First-principles data

## Si: the Si(001) surface with 3 Ge and 1 Si added, structure 9b79dc
PBEsol results
energy from the start: -0.22 eV